Q: What does PET-OMAD-S (machine-learned potential) give for TlPI4 (Cmmm)?
A: The volume is 39 Å³/atom.

Task: estimate the DFT-r2SCAN result for VGeSi (Fdd2) (+1.5% uniaxial strain along [100]).
Answer: computed band gap 0.0 eV

Task: estimate the DFT-PBE result for Zr5TiN6 (Pmmm).
Answer: density of states within about 0.4 eV of the Fermi level 0.349 states/eV per atom

Q: What does DFT (LDA) give for tetragonal ZrSnTe (P4/nmm, #129)?
A: The shear modulus (Hill average) is 64.45 GPa, the Young's modulus (Hill average) is 158.5 GPa, the elastic constant C11 is 164.0 GPa, the elastic constant C12 is 75.38 GPa, the elastic constant C13 is 51.64 GPa and the elastic constant C33 is 192.8 GPa.

Task: estimate the MACE-MPA-0+D3(BJ) (machine-learned potential) result for trigonal InGaSSe (P3m1, #156).
Answer: volume 26 Å³/atom

Q: What does PET-OMAD-S (machine-learned potential) give for L10 NiCu (P4/mmm, #123) (+3% (100) biaxial strain)?
A: The lowest optical phonon at the zone centre (negative if imaginary) is 171.3 cm⁻¹.

Task: estimate the DFT-PBEsol result for cubic MoPtSi (F-43m, #216).
Answer: lowest optical phonon at the zone centre (negative if imaginary) 219.8 cm⁻¹

Task: estimate the DFT-PBE result for tetragonal Ba2ZrTiO6 (P4/mmm, #123) (under 10 GPa pressure).
Answer: change in volume -5.577 %

Q: What does DFT-PBEsol give for a nanosheet of MgFeClBr3 (+4% in-plane uniaxial strain perpendicular to the shortest lattice vector)?
A: The lattice constant a is 3.639 Å, the lattice constant b is 6.688 Å, the mean distance to the nearest neighbour is 2.551 Å, the height between the outermost atoms is 2.971 Å, the shortest distance from Fe to its first shell of neighbours is 2.538 Å and the longest distance from Fe to its first shell of neighbours is 2.622 Å.

Task: estimate the DFT-PBE result for rhombohedral Gd2SeP (R-3m, #166) (+0.5% (0001) biaxial strain).
Answer: mean Fermi velocity 4.048 10⁵ m/s and largest spin moment on one atom 6.933 μB

Q: What does DFT-r2SCAN give for trigonal HfPtCl6 (P312, #149) (under 3 GPa pressure)?
A: The density of states within about 0.2 eV of the Fermi level is 0.819 states/eV per atom.

In experiments on SnO2 (P42/mnm), the band gap is 3.7 eV (n-type).
Q: What does HSE06@PBE give for rutile SnO2 (+2.4% [100]/[001] shear strain)?
A: The computed smallest direct gap is 2.717 eV.